Simulation summary

DFT (r2SCAN) gives KAuI2 (I4/mcm) an average volume per atom of 40 Å³/atom.
DFT (PBE) gives Li3CoH6 (R-3) a formation energy per atom of -0.3 eV per atom.
DFT (r2SCAN) predicts that Tc4N3 (I4/mmm) has a formation energy per atom of 0.2 eV per atom.
DFT (r2SCAN) predicts that Cd2NiO4 (Fd-3m) has an average volume per atom of 13 Å³/atom.
DFT (r2SCAN) gives MgVReO7 (R3) a crystal density of 3.38 g/cm³, an energy relative to competing phases of 80 meV/atom and an E_coh per atom of 5.63 eV per atom.
hybrid DFT (HSE06) gives K2Sn2Se5 (C2/c) a calculated smallest direct gap of 1.85 eV.
DFT (r2SCAN) predicts that Ba2FeO4 (P21/c) has an average volume per atom of 17 Å³/atom.
DFT (r2SCAN) gives YbAuSb (F-43m) a net spin moment of 0.0 Bohr magnetons per atom.
DFT (PBEsol) predicts that ScRe3OsSi2 (Amm2) has an average volume per atom of 15 Å³/atom.
r2SCAN+rVV10 predicts that CoAsTe (P213) has a formation energy per atom of -0.2 eV per atom.
r2SCAN+rVV10 gives Ca(OH)2·H2O (Pm) (species: H2O, start: crystal) a relative mass loss Δm/m_0 for the first H2O release step of 19.6 %.
r2SCAN+rVV10 gives CsTlF3 (C2/m) an average volume per atom of 21 Å³/atom.